1. W3SiN6 (space group P-31m): r2SCAN energy of formation -0.69 eV/atom
2. BaTa2Zn6 (space group P-6m2), no spin: r2SCAN energy of formation -0.07 eV/atom
3. rhombohedral Ge1 Hf1 O6 Zn2 (space group #146): r2SCAN energy of formation -2.28 eV/atom
4. monoclinic Ge1 N2 Zn2 (space group #7): r2SCAN energy of formation -0.22 eV/atom